r²SCAN+rVV10 run on Zn₂BiTlCl₈ in R3̄, No. 148 finished: atomic volume = 26.2 Å3/atom
HSE06 run on VTl₂LiCl₆ in C2/m, No. 12 finished: computed E_g (direct) = 2.97 eV, computed band gap with SOC = 2.83 eV